compound; functional; length of the breaking C-C bond at the TS [Å]; magnitude of the TS imaginary frequency with the slab atoms held fixed [cm^-1]; net Bader charge on the adsorbate in the activated complex [e]; ΔE_ZPE‡ for the forward reaction [eV]
scission of a ring bond in cyclo[CCCH2CH2CH(O)CCHCH]*, yielding CHCHCCH(O)CH2CH2CC*, on Ir(100); rev-vdW-DF2; 1.94; 454; -1.04; -0.06